Simulation summary

HSE predicts that Ag on Sn's site in rutile SnO2 (space group P42/mnm) (charge -1, spin 1, about D2h symmetry, nucleus: Sn with 6 O at 2.02 to 2.08 Å, 3.19 Å from the atom with the most spin, mean of 2 alike) (remark: the isotropic part lacks core polarization) has a ¹¹⁹Sn isotropic hyperfine parameter of 104 MHz and an axial component b of the tin-119 hyperfine tensor (A∥ = A_iso + 2b) of -2.05 MHz.

PBEsol on HSE06 geometries gives a Sn substitutional on La in A-type lanthanum oxide (charge -2, spin 1/2, about C1 symmetry, nucleus: Sn with 3 O at 2.27 to 2.31 Å, part of the defect and with the most spin) (remark: this charge is never the stable one; the isotropic part lacks core polarization) a ¹¹⁹Sn isotropic hyperfine parameter of 486 MHz and an axial component b of the tin-119 hyperfine tensor (A∥ = A_iso + 2b) of -346 MHz.